Calculated properties

Formula & Space group & System & Method & Remark & Interstitial He–vacancy binding energy without zero-point correction (positive = attractive) [eV] & He–vacancy binding energy (relative to interstitial He, positive for attraction, with r2SCAN ZPE correction) [eV] \\
\hline
Al$_{3}$Ru$_{2}$ & I4/mmm & He bound to the Ru vacancy, 9 Al and 5 Ru around the helium atom & r2SCAN+rVV10 on rescaled r2SCAN geometries & not checked against measurements & 2.79 & 2.80 \\
Ti2N & P42/mnm & He trapped at a vacancy of Ti, He next to 3 N & RPBE on rescaled r2SCAN geometries & not checked against measurements & 1.91 & 1.88 \\